Computed values

According to r²SCAN, metallic silver (Ag) (Fm-3m, no. 225) (tensile loading in the [100] direction, uniaxial stress state) (remark: past the first instability in r2SCAN) has a true tensile stress (at 27.5% tensile strain) of 13.1 GPa, a true tensile stress (at 30% tensile strain) of 13.6 GPa, a true tensile stress (at 32.5% tensile strain) of 13.8 GPa, a true tensile stress (at 35% tensile strain) of 13.9 GPa, a true tensile stress (at 37.5% tensile strain) of 13.9 GPa and a true tensile stress (at 40% tensile strain) of 13.7 GPa.
At the RPBE level, titanium(IV) oxide (TiO2) (P42/mnm, no. 136) (rutile-type, pulled along [001] with all other stress components at zero) (remark: past the first instability in r2SCAN) shows a true tensile stress (at 1% tensile strain) of 3.42 GPa, a true tensile stress (at 2.5% tensile strain) of 8.10 GPa, a true tensile stress (at 5% tensile strain) of 14.8 GPa, a true tensile stress (at 7.5% tensile strain) of 20.3 GPa, a true tensile stress (at 10% tensile strain) of 24.7 GPa and a true tensile stress (at 12.5% tensile strain) of 28.5 GPa.
At the RPBE level, an ordered alloy with S on 1 of 16 Ge sites in Ge (Fd-3m) (neutral Ge15S cell of symmetry R3m, in tension along [111], other stresses relaxed) shows a true tensile stress (at 15% tensile strain) of 7.51 GPa, a true tensile stress (at 17.5% tensile strain) of 7.69 GPa, a true tensile stress (at 18.8% tensile strain) of 7.64 GPa and a true tensile stress (at 20% tensile strain) of 7.48 GPa.
According to r²SCAN, trinickel aluminide (Ni3Al) (Pm-3m, no. 221) (L12-ordered, fully relaxed [111] tensile test) (remark: past the first instability in PBEsol) has a true tensile stress (at 27.5% tensile strain) of 34.4 GPa.
According to RPBE, ruthenium monosilicide (RuSi) (Pm-3m, no. 221) (strained along the (111) plane normal, no lateral cell relaxation) (remark: past the first instability in r2SCAN) has a true tensile stress (at 63% tensile strain) of 30.1 GPa, a true tensile stress (at 66% tensile strain) of 29.9 GPa and a true tensile stress (at 69% tensile strain) of 29.7 GPa.
At the RPBE level, WC (P-6m2) (WC-type structure, in tension along [0001], other stresses relaxed) shows a true tensile stress (at 1% tensile strain) of 8.37 GPa, a true tensile stress (at 2.5% tensile strain) of 20.2 GPa, a true tensile stress (at 5% tensile strain) of 37.7 GPa, a true tensile stress (at 7.5% tensile strain) of 52.6 GPa, a true tensile stress (at 10% tensile strain) of 65.3 GPa and a true tensile stress (at 12.5% tensile strain) of 76.1 GPa.
At the r²SCAN level, indium monoarsenide (InAs) (F-43m, no. 216) (strained along the (100) plane normal, no lateral cell relaxation) shows a true tensile stress (at 1.2% tensile strain) of 0.98 GPa, a true tensile stress (at 3% tensile strain) of 2.39 GPa, a true tensile stress (at 6% tensile strain) of 4.61 GPa, a true tensile stress (at 9% tensile strain) of 6.61 GPa, a true tensile stress (at 12% tensile strain) of 8.43 GPa and a true tensile stress (at 15% tensile strain) of 10.0 GPa.
At the GGA-PBEsol level, boron monophosphide (BP) (F-43m, no. 216) (tensile loading in the [110] direction, uniaxial stress state) (remark: past the first instability in r2SCAN) shows a true tensile stress (at 22.5% tensile strain) of 42.0 GPa, a true tensile stress (at 25% tensile strain) of 42.7 GPa, a true tensile stress (at 27.5% tensile strain) of 43.2 GPa, a true tensile stress (at 30% tensile strain) of 43.4 GPa, a true tensile stress (at 32.5% tensile strain) of 42.8 GPa and a true tensile stress (at 35% tensile strain) of 41.9 GPa.
At the RPBE level, palladium (Pd) (Fm-3m, no. 225) (tensile loading in the [100] direction, uniaxial stress state) (remark: past the first instability in r2SCAN) shows a true tensile stress (at 37.5% tensile strain) of 20.4 GPa, a true tensile stress (at 40% tensile strain) of 20.2 GPa and a true tensile stress (at 42.5% tensile strain) of 19.9 GPa.
At the GGA-PBEsol level, platinum dialuminide (PtAl2) (Fm-3m, no. 225) (CaF2-type, tensile loading along [100] at a fixed hydrostatic tensile stress of 2 GPa, remaining stresses relaxed, σ and ε referenced to the hydrostatic state) (remark: past the first instability in r2SCAN) shows a true tensile stress (at 55% tensile strain) of 35.9 GPa, a true tensile stress (at 57.5% tensile strain) of 35.6 GPa and a true tensile stress (at 60% tensile strain) of 35.0 GPa.
At the RPBE level, hafnium(IV) oxide (HfO2) (Pca21, no. 29) (polar orthorhombic structure with a > c > b, pulled along [100], all other stress components relaxed to zero) (remark: past the peak, where the crystal may have given way) shows a true tensile stress (at 2.5% tensile strain) of 2.58 GPa.
At the RPBE level, common salt (NaCl) (Fm-3m, no. 225) (tensile loading in the [110] direction, uniaxial stress state) (remark: past the first instability in r2SCAN) shows a true tensile stress (at 25% tensile strain) of 3.50 GPa, a true tensile stress (at 27.5% tensile strain) of 3.49 GPa, a true tensile stress (at 30% tensile strain) of 3.43 GPa and a true tensile stress (at 32.5% tensile strain) of 3.37 GPa.
According to r²SCAN, TaAl3 (I4/mmm) (D022 structure, in uniaxial strain normal to (110), lateral lattice held) has a true tensile stress (at 18% tensile strain) of 27.2 GPa, a true tensile stress (at 21% tensile strain) of 27.6 GPa, a true tensile stress (at 24% tensile strain) of 27.2 GPa and a true tensile stress (at 27% tensile strain) of 26.4 GPa.
At the RPBE level, an ordered alloy formed by replacing 1 out of every 8 N atoms with F in titanium(III) nitride (TiN) (Fm-3m, no. 225) (neutral Ti8N7F cell of symmetry Fm-3m, in tension along [100], other stresses relaxed) shows a true tensile stress (at 15% tensile strain) of 21.0 GPa and a true tensile stress (at 17.5% tensile strain) of 20.7 GPa.
According to optB88-vdW, diantimony tritelluride (Sb2Te3) (R-3m, no. 166) (tetradymite structure, stretched along [10-10] under uniaxial stress) (remark: past the first instability in r2SCAN+rVV10) has a true tensile stress (at 7.5% tensile strain) of 3.25 GPa, a true tensile stress (at 10% tensile strain) of 3.94 GPa, a true tensile stress (at 12.5% tensile strain) of 4.28 GPa, a true tensile stress (at 15% tensile strain) of 4.64 GPa, a true tensile stress (at 17.5% tensile strain) of 5.06 GPa and a true tensile stress (at 20% tensile strain) of 5.42 GPa.
According to RPBE, dinickel silicide (Ni2Si) (Pnma, no. 62) (Co2Si-type, b < a < c, uniaxial tension along [001], all other stress components relaxed) has a true tensile stress (at 1% tensile strain) of 1.97 GPa, a true tensile stress (at 2.5% tensile strain) of 4.56 GPa, a true tensile stress (at 5% tensile strain) of 7.76 GPa, a true tensile stress (at 7.5% tensile strain) of 9.59 GPa, a true tensile stress (at 10% tensile strain) of 10.6 GPa and a true tensile stress (at 10.6% tensile strain) of 10.7 GPa.
At the r²SCAN level, an ordered alloy formed by replacing 1 out of every 16 Mo atoms with Si in molybdenum (Mo) (Im-3m, no. 229) (neutral Mo15Si supercell, space group Pm-3m, uniaxial tension along [100], transverse stresses relaxed) shows a true tensile stress (at 15% tensile strain) of 25.6 GPa.
According to RPBE, an ordered alloy formed by replacing 1 out of every 16 W atoms with As in wolfram (W) (Im-3m, no. 229) (neutral W15As supercell, space group Pm-3m, uniaxial tension along [100], transverse stresses relaxed) has a true tensile stress (at 13.6% tensile strain) of 21.7 GPa, a true tensile stress (at 15% tensile strain) of 21.4 GPa and a true tensile stress (at 17.5% tensile strain) of 19.6 GPa.
At the GGA-PBEsol level, tantalum disilicide (TaSi2) (P6222, no. 180) (C40 phase, under uniaxial tensile stress along [10-10]) shows a true tensile stress (at 1% tensile strain) of 3.37 GPa, a true tensile stress (at 2.5% tensile strain) of 7.91 GPa, a true tensile stress (at 5% tensile strain) of 14.1 GPa, a true tensile stress (at 7.5% tensile strain) of 19.0 GPa, a true tensile stress (at 10% tensile strain) of 22.4 GPa and a true tensile stress (at 12.5% tensile strain) of 24.7 GPa.
According to r²SCAN, beryllium (Be) (P63/mmc, no. 194) (tensile loading in the [0001] direction, uniaxial stress state) has a true tensile stress (at 1% tensile strain) of 3.90 GPa, a true tensile stress (at 2.5% tensile strain) of 9.53 GPa, a true tensile stress (at 5% tensile strain) of 17.0 GPa, a true tensile stress (at 7.5% tensile strain) of 20.7 GPa, a true tensile stress (at 10% tensile strain) of 23.0 GPa and a true tensile stress (at 12.5% tensile strain) of 24.4 GPa.
At the RPBE level, nickel (Ni) (Fm-3m, no. 225) (tensile loading in the [100] direction, uniaxial stress state) (remark: past the first instability in PBEsol) shows a true tensile stress (at 15% tensile strain) of 22.4 GPa, a true tensile stress (at 17.5% tensile strain) of 24.8 GPa, a true tensile stress (at 20% tensile strain) of 26.9 GPa, a true tensile stress (at 22.5% tensile strain) of 28.6 GPa, a true tensile stress (at 25% tensile strain) of 30.0 GPa and a true tensile stress (at 27.5% tensile strain) of 31.1 GPa.
At the RPBE level, elemental ruthenium (Ru) (Fm-3m, no. 225) (pulled along [111] under a steady isostatic pressure of 4 GPa, otherwise free to deform, stress and strain zeroed after pressurization) (remark: past the first instability in r2SCAN) shows a true tensile stress (at 5% tensile strain) of 24.5 GPa, a true tensile stress (at 7.5% tensile strain) of 33.4 GPa, a true tensile stress (at 10% tensile strain) of 40.2 GPa, a true tensile stress (at 12.5% tensile strain) of 44.9 GPa, a true tensile stress (at 15% tensile strain) of 47.8 GPa and a true tensile stress (at 17.5% tensile strain) of 49.2 GPa.
According to r²SCAN, Ag3Sn (Pmmn, no. 59) (D0a, b < c < a, uniaxial tension along [001], other stresses relaxed) has a true tensile stress (at 13.8% tensile strain) of 4.66 GPa and a true tensile stress (at 15% tensile strain) of 4.67 GPa.
According to GGA-PBEsol, CuBe (Pm-3m, no. 221) (tensile loading in the [110] direction, uniaxial stress state) (remark: past the first instability in r2SCAN) has a true tensile stress (at 22.5% tensile strain) of 30.8 GPa and a true tensile stress (at 25% tensile strain) of 30.0 GPa.